Computed values

ordered Ba0.5Sr0.5HfO3 (100) surface (space group I-42m, No. 121), 8.8 Å film / vdW-DF-C09 / electron affinity χ: 2.10 eV
ordered W0.5Mo0.5Se0.25S0.25Te1.5 (space group Cm, No. 8) / SCAN (remark: doubtful: it includes the strain energy of another functional's geometry) / excess enthalpy over a mechanical mixture of Imm2 WMoSTe3 and Imm2 WMoSeTe3: 0.231 meV per atom
CaYAgGe (100) surface (space group C2/m, No. 12), 16.6 Å film / PBE / WF: 2.89 eV
Sc2AsPO8 (space group I-4m2, No. 119) / r²SCAN / directional harmonic mean hole mass ⟨1/m_h*⟩⁻¹: 2.966 m₀ / Hill shear modulus: 80.53 GPa / VRH Young's modulus: 207.9 GPa / maximum zone-centre vibrational frequency of the computational cell: 1058 cm^-1 / excess enthalpy over a mechanical mixture of I41/amd ScPO4 and I41/amd ScAsO4: 5.196 meV per atom / isotropic Poisson ratio (VRH): 0.291
ordered Cd0.5Hg0.5Se0.5Te0.5 (11-20) surface (space group R3m, No. 160), 4.5 Å film / AM05 / specific surface energy: 0.20 J/m²
ordered Sn0.5Si0.5O2, slab model of the (010) surface, about 9 Å thick ({100} on the underlying tetragonal axes) / HSE06 / calculated band gap: 3.76 eV
ordered In0.8Al0.2As (11-20) surface (space group R3m, No. 160), 4.2 Å film / PBEsol / average nearest-neighbour interatomic distance: 2.536 Å / distance between the top and bottom atomic planes of the slab: 2.780 Å / smallest interatomic separation: 2.406 Å
ordered AlTe0.5Se0.5 (space group R3m, No. 160), atomically thin sheet, 1 layer / PBE+SOC (remark: doubtful) / E_vac − E_VBM: 4.88 eV
HfGeO4 (space group I41/a), (001) surface, 10.6 Å film / r²SCAN / E_vac − E_VBM: 7.93 eV
Ge4Si (space group C2/m) / MACE-MPA-0 (machine-learned potential) / volume: 22.6 Å^3/atom
AlB3N3P (010) surface (space group Cm, No. 8), 5.6 Å film / HSE06@PBE / calculated band gap: 2.94 eV
K2As2SnS6 (space group P-3, No. 147), Cl(S) center, 16.7% Cl / PBEsol / lattice parameter c: 7.097 Å / mean dopant-site bond length (CN = 2): 2.824 Å / change in average atomic volume: 6.227 %
LiPt7 (space group Fm-3m) / PW91 / density of states within about 0.4 eV of the Fermi energy: 1.019 states/eV per atom
FeCu (110) surface (space group P4/mmm, No. 123), 3.5 Å film / PBE / WF: 4.29 eV
TiAuAg2 (space group P4/mmm), (110) surface, 9.5 Å film / PBEsol / specific surface energy: 1.15 J/m²
GaAl3N4 (space group P-43m), neutral Al vacancy, 32-atom cell / PBE+rVV10L / total spin magnetic moment of the cell: 3 μB / max. atomic spin moment m_s: 0.424 μB